Simulation summary

WSi2C3 (P3m1) by PBEsol -> density of electronic states g(E) within roughly 0.4 eV on either side of the Fermi level 0.304 states/eV per atom
monoclinic tricobalt tetraselenide by r2SCAN+SOC -> total magnetic moment per atom 0.34 Bohr magnetons per atom